| compound | space group | theory | result |
|---|---|---|---|
| Ga2AlAsSe3 | Cm | r²SCAN + spin-orbit coupling | spin splitting ΔEVB 0.00 meV; spin splitting ΔCB 0.00 meV; conduction band spin splitting parameter αc 0.29 eV Å |
| Li2HfBr6 | P-31c | r²SCAN + spin-orbit coupling | spin splitting ΔEVB 0.00 meV; coefficient α of the SOC-induced valence-band spin splitting 0.00 eV Å; spin splitting ΔCB 0.00 meV; conduction band spin splitting parameter αc 0.00 eV Å |
| LiCdScCl6 | P-31c | r²SCAN + spin-orbit coupling | spin splitting ΔEVB 0.00 meV; coefficient α of the SOC-induced valence-band spin splitting 0.00 eV Å; spin splitting ΔCB 0.00 meV; conduction band spin splitting parameter αc 0.00 eV Å |
| K2LiAlH6 | R-3m | r²SCAN + spin-orbit coupling | spin splitting ΔEVB 0.00 meV; coefficient α of the SOC-induced valence-band spin splitting 0.00 eV Å; spin splitting ΔCB 0.00 meV; conduction band spin splitting parameter αc 0.00 eV Å |
| C4H4KN3O5 | P2_1/c | r²SCAN + spin-orbit coupling | spin splitting ΔEVB 0.00 meV; coefficient α of the SOC-induced valence-band spin splitting 0.00 eV Å; spin splitting ΔCB 0.00 meV; conduction band spin splitting parameter αc 0.00 eV Å |
| SrAg2PbCl6 | R-3 | r²SCAN + spin-orbit coupling | spin splitting ΔEVB 0.00 meV; coefficient α of the SOC-induced valence-band spin splitting 0.00 eV Å; spin splitting ΔCB 0.00 meV; conduction band spin splitting parameter αc 0.00 eV Å |
| BaSiAs2 | I-42d | r²SCAN + spin-orbit coupling | spin splitting ΔEVB 11 meV; coefficient α of the SOC-induced valence-band spin splitting 0.23 eV Å; spin splitting ΔCB 0.00 meV |
| Cs2PdTeS | Imm2 | r²SCAN + spin-orbit coupling | spin splitting ΔEVB 23 meV; coefficient α of the SOC-induced valence-band spin splitting 0.25 eV Å; spin splitting ΔCB 110 meV |
| BaCuBSe3 | C2/m | r²SCAN + spin-orbit coupling | spin splitting ΔEVB 0.00 meV; coefficient α of the SOC-induced valence-band spin splitting 0.00 eV Å; spin splitting ΔCB 0.00 meV; conduction band spin splitting parameter αc 0.00 eV Å |
| LuAg3Cl6 | R-3 | r²SCAN + spin-orbit coupling | spin splitting ΔEVB 0.00 meV; coefficient α of the SOC-induced valence-band spin splitting 0.00 eV Å; spin splitting ΔCB 0.00 meV; conduction band spin splitting parameter αc 0.00 eV Å |
| CsLi6BiO6 | R-3m | r²SCAN + spin-orbit coupling | spin splitting ΔEVB 0.00 meV; coefficient α of the SOC-induced valence-band spin splitting 0.00 eV Å; spin splitting ΔCB 0.00 meV; conduction band spin splitting parameter αc 0.00 eV Å |
| CsLi2P | R-3m | r²SCAN + spin-orbit coupling | spin splitting ΔEVB 0.00 meV; coefficient α of the SOC-induced valence-band spin splitting 0.00 eV Å; spin splitting ΔCB 0.00 meV; conduction band spin splitting parameter αc 0.00 eV Å |
| Ba4GeP4 | P4_2/nmc | r²SCAN + spin-orbit coupling | spin splitting ΔEVB 0.00 meV; coefficient α of the SOC-induced valence-band spin splitting 0.00 eV Å; spin splitting ΔCB 0.00 meV; conduction band spin splitting parameter αc 0.00 eV Å |
| Zr6O11 | Pmm2 | r²SCAN + spin-orbit coupling | spin splitting ΔEVB 0.00 meV; spin splitting ΔCB 22 meV |
| Cs2CeAg2Te4 | C2/m | r²SCAN + spin-orbit coupling | spin splitting ΔEVB 0.00 meV; coefficient α of the SOC-induced valence-band spin splitting 0.00 eV Å; spin splitting ΔCB 0.00 meV; conduction band spin splitting parameter αc 0.00 eV Å |
| ThH2I2 | R-3m | r²SCAN + spin-orbit coupling | spin splitting ΔEVB 0.00 meV; coefficient α of the SOC-induced valence-band spin splitting 0.00 eV Å; spin splitting ΔCB 0.00 meV; conduction band spin splitting parameter αc 0.00 eV Å |